{"formula": "transition state of the gas-phase silylation TaH3Cp2 + SiH4 → TaH3(SiH3)Cp + CpH", "case": "on the singlet potential energy surface", "xc": "ωB97X-D3(BJ)", "MBO(H–Si) for the longer additional inter-reactant bond": 0.37, "overall charge on the first reactant's atoms by Hirshfeld (stockholder) partitioning [e]": -0.03}
{"formula": "the reactant complex of the gas-phase oxidative addition MoHCp(CO)2 + SiH2Cl2 → MoH(SiH2Cl)CpCl(CO)2", "case": "singlet", "xc": "ωB97X-D3(BJ)", "Mayer bond order of the additional H–Si bond between the two reactants": 0.31, "overall charge on the first reactant's atoms by Hirshfeld (stockholder) partitioning [e]": 0.22}